crystal & space group & functional & remark & formation enthalpy [eV per atom] \\
\hline
chalcopyrite GaP₀.₅As₀.₅ & I4̄2d & DFT-PBEsol & - & -0.36 \\
TiNa₂Cs₂Te₄ & C222 & MACE-MPA-0 (machine-learned potential) & - & -0.98 \\
Ga₆N₅As & P31m & N12 & - & -0.30 \\
chalcopyrite MgSiP2 & I-42d & WC & - & -0.43 \\
Ba2AgP & R-3m & PET-OMat-S+D3(BJ) (machine-learned potential) & - & -0.60 \\
LaIrPt & P-6m2 & DFT-r2SCAN & - & -0.90 \\
Sr2Cu2In & Immm & DFT-HSE06 & - & -0.22 \\
NbLuS₄ & C2/c & optB88-vdW & doubtful: it includes the strain energy of another functional's geometry & -1.58 \\
ordered MgTe₀.₂₅S₀.₇₅ & P4̄3m & MS2 & doubtful: it includes the strain energy of another functional's geometry & -1.38 \\
InAgPdAu & Pmmm & DFT-PBEsol & - & -0.28 \\
InAgMg₂Te₄ & I4̄2m & DFT (LDA) & - & -0.51 \\
KNaHgTe2 & I-4m2 & DFT-PBEsol & - & -0.65 \\
PdCa₂H₄ & I4/mmm & DFT-r2SCAN & - & -0.63 \\
AgCo₃Ru₂ & P4/mmm & r²SCAN-L & doubtful & 0.30 \\
ordered Hg₀.₇₅Zn₀.₂₅Se & R3m & DFT-HSE06 & - & -0.44 \\
Sb3AlP3As & Amm2 & PET-MAD-S 1.6 (machine-learned potential) & doubtful: it relaxed to a cell whose proportions differ from the given one's by over 8% & 0.03 \\